compound & case & method & mean Pb-host bond distance (Pb in the 6th atomic layer) [Å] & mean bond length of Pb to its host neighbors in the ninth layer [Å] \\
\hline
clean Si(001)-2×1, strained by −1.5% in its plane & neutral Pb atom on Si's site, 2.29 nm² cell & r2SCAN+rVV10 & 2.56 & 2.56 \\